First-principles data

Sr<sub>2</sub>PdIrO<sub>6</sub> [C2/m, monoclinic]
functional: r2SCAN meta-GGA
average volume of strontium atoms by Bader partitioning: 16.0 Å³
average volume of palladium atoms by Bader partitioning: 16.5 Å³
average volume of iridium atoms by Bader partitioning: 10.8 Å³
average volume of oxygen atoms by Bader partitioning: 12.6 Å³

RbVP<sub>2</sub>O<sub>7</sub> [P2<sub>1</sub>/c, monoclinic]
functional: r2SCAN+U
opposite-spin valence band edge below the VBM: 1.72 eV
energy of the other spin channel's band edge above the conduction band minimum: 1.28 eV

RhInSn [F-43m, cubic]
functional: r2SCAN meta-GGA
reflectance trough wavelength: 630 nm
R<sub>min</sub> at the reflectivity dip: 40 %

Ti3PO [Cmcm]
functional: r2SCAN meta-GGA
number of electrons in occupied 3d states per Ti atom: 2.9
centroid of the occupied Ti 3d PDOS (E<sub>F</sub> = 0): -2.32 eV
number of electrons in occupied 3p states per P atom: 3.8
centroid of the occupied P 3p PDOS (E<sub>F</sub> = 0): -4.74 eV
number of electrons in occupied 2p states per O atom: 4.9
centroid of the occupied O 2p PDOS (E<sub>F</sub> = 0): -7.55 eV

Rb<sub>2</sub>AcNp<sub>2</sub>O<sub>7</sub> [P2<sub>1</sub>, monoclinic], 237Np Mössbauer resonance
functional: r2SCAN meta-GGA
mean isomer shift δ with respect to NpAl<sub>2</sub>: -21 mm/s

La<sub>2</sub>TiPt<sub>4</sub>Ge<sub>3</sub> [P-4m2, tetragonal]
functional: r2SCAN meta-GGA
E<sub>form</sub>: -1.0 eV atom⁻¹

TaVW2 [F-43m]
functional: r2SCAN meta-GGA
reflectivity at 450 nm: 54 %
reflectivity at 550 nm: 55 %
reflectivity at 633 nm: 53 %
reflectivity at 650 nm: 53 %

Sr<sub>2</sub>Pt<sub>2</sub>Cd [Immm, orthorhombic]
functional: r2SCAN meta-GGA
free-carrier plasma energy without interband screening: 4.66 eV
minimum unscreened plasma energy over polarizations: 3.69 eV
lowest plasmon energy: 8.63 eV
localized surface plasmon resonance quality factor −ε<sub>1</sub>/ε<sub>2</sub> at 633 nm: 0.06
solar absorptance of an opaque sample: 47 %
visible light transmittance of a 10 nm film: 38 %

Sr<sub>2</sub>AuZn<sub>4</sub>Si<sub>3</sub> [P-4m2, tetragonal]
functional: r2SCAN meta-GGA
mean Bader effective charge Q<sub>B</sub> of Sr: 1.38 e
mean Bader effective charge Q<sub>B</sub> of Au: -0.92 e
mean Bader effective charge Q<sub>B</sub> of Zn: 0.07 e
mean Bader effective charge Q<sub>B</sub> of Si: -0.70 e

BaAgSn [P6<sub>3</sub>/mmc, hexagonal]
functional: r2SCAN meta-GGA
real part of the dielectric constant at a wavelength of 633 nm: -6.1
imaginary permittivity ε″ at 633 nm: 9.3

C<sub>4</sub>H<sub>7</sub>Al<sub>3</sub>FN<sub>2</sub>O<sub>12</sub>P<sub>3</sub> [P-1, triclinic]
functional: r2SCAN+rVV10
bulk modulus K: 33 GPa

Fr<sub>2</sub>Cu<sub>2</sub>Cl<sub>5</sub> [Imma, orthorhombic]
functional: r2SCAN+rVV10
net magnetic moment μ: 0.1 Bohr magnetons per atom

Cs2SnTe4 [Pnma]
functional: r2SCAN + SOC
spin splitting of the valence band: 0.00 meV
k-linear spin-splitting coefficient of the valence band: 0.00 eV Å
conduction band spin-splitting energy: 0.00 meV
spin-splitting parameter α of the conduction band: 0.00 eV Å

Pb<sub>4</sub>O(PO<sub>4</sub>)<sub>2</sub> [P2<sub>1</sub>/c, monoclinic]
functional: r2SCAN shifted to the HSE06 gap
refractive index at 589 nm at 5° to the c axis: 2.02
refractive index (589 nm, nearly ⊥ bc plane): 2.06
RI at 589 nm (along b): 2.06

Na<sub>2</sub>LiBe<sub>2</sub>H<sub>7</sub> [P-42<sub>1</sub>m, tetragonal]
functional: r2SCAN shifted to the HSE06 gap
index of refraction at 589 nm for light polarized perpendicular to the c-axis: 1.68
RI at 589 nm (along c): 1.66

Li<sub>4</sub>Pu<sub>3</sub>ZrS<sub>8</sub> [R-3m, rhombohedral]
functional: r2SCAN meta-GGA
mean Bader effective charge Q<sub>B</sub> of Li: 0.91 e
mean Bader effective charge Q<sub>B</sub> of Pu: 1.72 e
mean Bader effective charge Q<sub>B</sub> of Zr: 2.11 e
mean Bader effective charge Q<sub>B</sub> of S: -1.36 e

AgMoO2(PO4) [P21/c]
functional: r2SCAN meta-GGA
energy above the ground-state hull: 0.0 meV per atom
cohesive energy of the solid: 5.13 eV atom⁻¹
theoretical density: 4.81 g/cm^3

La<sub>5</sub>Sb<sub>2</sub>AsN [P4/mmm, tetragonal]
functional: r2SCAN+rVV10
remark: metallic, and in good metals electrons carry most of the heat
Pugh's ratio B/G: 1.98
v<sub>l</sub>: 4.25 km s⁻¹
v<sub>t</sub>: 2.34 km s⁻¹
average sound speed v<sub>avg</sub>: 2.60 km s⁻¹
Debye temp.: 250 K
glass limit of κ<sub>lat</sub>: 0.52 W/(m K)

NiIn<sub>2</sub>Se<sub>4</sub> [P1, triclinic]
functional: HSE06 hybrid DFT
calculated band gap: 1.7 eV

Sc<sub>3</sub>Mg<sub>3</sub>Pt<sub>2</sub>Au [P-62m, hexagonal]
functional: r2SCAN meta-GGA
D(E<sub>F</sub>): 0.84 per eV per atom

GeSi<sub>15</sub> [P1, triclinic]
functional: r2SCAN meta-GGA
mean Bader effective charge Q<sub>B</sub> of Ge: -0.39 e
mean Bader effective charge Q<sub>B</sub> of Si: 0.03 e

IrCuIn<sub>4</sub> [P4/mmm, tetragonal]
functional: r2SCAN meta-GGA
remark: metallic, and in good metals electrons carry most of the heat
κ<sub>el</sub> at 300 K from the Wiedemann–Franz relation: 71 W/(m K)
Pugh's ratio B/G: 2.87
v<sub>l</sub>: 3.79 km s⁻¹
v<sub>t</sub>: 1.85 km s⁻¹
average sound speed v<sub>avg</sub>: 2.07 km s⁻¹
Debye temp.: 223 K
glass limit of κ<sub>lat</sub>: 0.54 W/(m K)

SrMg<sub>4</sub>Al [Pmma, orthorhombic]
functional: r2SCAN meta-GGA
partial DOS of Sr 4d states at E<sub>F</sub> per eV and Sr atom: 0.71
partial DOS of Al 3p states at E<sub>F</sub> per eV and Al atom: 0.33

ZrIr<sub>2</sub> [I4<sub>1</sub>/amd, tetragonal]
functional: r2SCAN meta-GGA
zirconium electric field gradient (V<sub>zz</sub>): -2.28 ×10²¹ V/m²
electric field gradient asymmetry η at the zirconium nucleus: 0.05
abs(C<sub>Q</sub>) for Zr: 9.69 MHz
highest nuclear quadrupole resonance frequency of zirconium: 2.90 MHz